DFT results

Compound; Space group; Functional; Result
PdTiZn; Ama2; r2SCAN; "shortest Pd–Zn bond length 2.68 Å; shortest Ti–Zn bond length 2.71 Å"
Al2Ca2Zn; C2/m; r2SCAN; "shortest Zn–Al bond length 2.61 Å; shortest Ca–Al bond length 3.16 Å"
CeLa2Si2; P4/mbm; r2SCAN; "nearest-neighbour Si–Si distance 2.45 Å; shortest Ce–Si bond length 3.20 Å; shortest La–Si bond length 3.21 Å"
Ba2CaH6; P-3m1; r2SCAN; "shortest Ca–H bond length 2.23 Å; shortest Ba–H bond length 2.69 Å"